Computed values

Compound & Case & Functional & Remark & Fermi level position above the Si$_{0.25}$Ge$_{0.75}$ VBM where the stable charge state changes between 0 and -1 [eV] & Fermi level position above the Si$_{0.25}$Ge$_{0.75}$ VBM where the stable charge state changes between -3 and -4 [eV] \\
\hline
V_Ge near the SiO$_{2}$/Si$_{0.25}$Ge$_{0.75}$(001) interface (Si$_{0.25}$Ge$_{0.75}$ strain-relaxed) & 4.7 Å into the Si0.25Ge0.75 from interface 2, at a site bonded to 3 Ge + 1 Si & r²SCAN & one site in one model; one charge is only metastable; includes a wider rearrangement of the stack; not converged with the cell's size; the same calculation in HSE06 missed its lab check & -0.01 & 0.91 \\